DFT results

The (11-20) surface of Ti2CoAl [R3m] (5.7 Å film) was studied in DFT-PBEsol, where its average nearest-neighbor distance equals 2.392 Å, its distance between the top and bottom atomic planes of the slab equals 4.466 Å and its shortest interatomic distance equals 2.221 Å. A film with its surfaces parallel to the (010) planes of YPt$_2$In intermetallic (thickness t ≈ 9 Å (ordered-cell indices), Cd substitution at the outermost In sites) was studied in DFT-PBEsol, where its average nearest-neighbor distance equals 2.771 Å, its thickness t measured between outermost atomic centres equals 6.790 Å and its distance from a substituted site to the nearest host atom in the film equals 2.758 Å.